First-principles data

Compound & Case & Theory & Remark & Result \\
\hline
substitutional F at a site 3.7 Å below the Rh(100) surface & - & rev-vdW-DF2 & this method missed its lab check on pure metals & energy to replace one rhodium atom with fluorine, referred to gaseous HF less half a molecule of H$_2$ and to solid rhodium 3.66 eV \\
O in place of one Mo atom 2.4 Å below the Si-terminated hexagonal MoSi2(10-11) surface & O relaxes off the site & r2SCAN+rVV10 on rescaled rev-vdW-DF2 geometries & the same calculation in rev-vdW-DF2 missed its lab check on pure metals; metastable, as the impurity lies over 1 eV lower away from the site & substitution energy ΔE$_{sub}$ (O reservoir: H$_2$O gas minus H$_2$, Mo reservoir: solid Mo) 2.68 eV; impurity segregation energy, E(this site) − E(same site type 4.6 Å deep) -0.67 eV \\
Sn in place of one Si atom 3.1 Å below the Si-terminated C54-TiSi2(111) surface & axes a < b < c & RPBE on rescaled rev-vdW-DF2 geometries & the same calculation in rev-vdW-DF2 missed its lab check on pure metals; the clean surface is partly reconstructed & substitution energy referenced to solid α-Sn and solid Si 1.35 eV; impurity segregation energy, E(this site) − E(same site type 4.4 Å deep) -0.08 eV \\